4H-SiC(000-1) slab with the remaining surface sites capped by H atoms, reaction H(g) + SiH3* → SiH2* + H2(g) (abstraction by a radical) at a surface C atom, H on an adjacent C atom, 0.98 nm² surface cell / RPBE//r2SCAN+rVV10 (remark: not checked against measurements) / adsorption energy before reaction (negative if bound): 0.07 eV / reaction energy (from the separated reactants to the separated products): -0.80 eV / reaction energy (from the separated reactants to the adsorbed products, before desorption): -0.79 eV / desorption energy of the gaseous product: -0.01 eV
Si(100)-(2×1), with one NH2 and one H on each dimer, and every NH2 on the same side of the row, O atom (in CO; bonded to C; accepting an H bond from N) of reacted CO (turned into CH2NO (with NH2 from the slab, on Si)), coverage 0.85 per nm² / PBEsol ΔSCF on r2SCAN+rVV10 geometries (remark: not checked against measurements; other products may be lower; less sure, as electrons probably drifted into a level that the hole pulls down) / core-level O 1s binding-energy shift (relative to O bonded to C in gaseous CO): -7.71 eV
interstitial O at the asymmetric 53° grain boundary (12 -10 -2 3)/(-4 -6 10 13) in hcp Ru, site ranked 83 of 161 from the most stable by a learned potential, 0.77 solute atoms per nm² / RPBE (remark: not checked against measurements) / segregation energy from its most stable site in bulk Ru (negative if bound): -0.89 eV
low-density a-InGaZnO4 (ρ = 4.75 g/cm³), O atom (neighbours Ga at 1.88 Å (which has 4 O), In at 2.07 Å (5 O), In at 2.12 Å (5 O); 2.76 Å from the defect) at an O vacancy holding one H (charge +1; as H on metal; the missing O was bonded to 2 Ga and 1 Zn; nearest metals Zn at 2.0 Å, Ga at 2.5 Å, Ga at 3.3 Å, In at 3.6 Å and In at 3.7 Å) / LAK ΔSCF on r2SCAN geometries (remark: not checked against measurements; a learned potential made the glass; includes a lasting rearrangement of the glass; without the cell's charged background, about 0.2 eV higher per unit of positive charge) / core-level O 1s binding-energy shift (relative to its element's mean in the defect-free film): 0.12 eV
gaseous As(CF3)Cl2 / PBE0-D3(BJ) / As-C distance (centre to ligand): 2.036 Å / As-Cl distance (centre to ligand): 2.161 Å / intrinsic atomic orbital charge on the central As: 0.69 e / Bader charge on the central As: 1.25 e
amorphous In-Ga-Zn oxide (In:Ga:Zn = 2:1:3), O atom (bonded to 1 Ga and 3 Zn; to 1 Ga and 2 Zn without the defect; 3.55 Å from the defect) at an O vacancy (charge +2; the missing O was bonded to 1 In, 1 Ga and 2 Zn; nearest metals Zn at 1.8 Å, In at 2.1 Å, Zn at 2.5 Å, Ga at 2.7 Å and Zn at 3.1 Å) / r²SCAN (remark: not checked against measurements; a learned potential made the glass; includes a lasting rearrangement of the glass; without the cell's charged background, about 0.2 eV higher per unit of positive charge; with the core hole its sign may differ) / initial-state O 1s binding-energy shift (relative to its element's mean in the defect-free film): -0.32 eV / initial-state O 1s binding-energy shift (relative to the same atom without the defect): 0.23 eV
α-alumina, F_O defect, lowest formation energy configuration for each q / HSE (remark: not checked against measurements) / transition level above valence band (+1/-1): 7.54 eV / pressure coefficient of the transition level's height above the valence band (+1/-1): 18 meV/GPa / pressure coefficient of the transition level's depth below the conduction band (+1/-1): 33 meV/GPa
gas-phase dissociative ionization e⁻ + SiCpF3 → SiCpF2 + F⁺ + 2 e⁻ / PBE0-D3(BJ)//ωB97X-D3(BJ) (remark: not checked against measurements) / thermochemical threshold energy at 0 K: 24.12 eV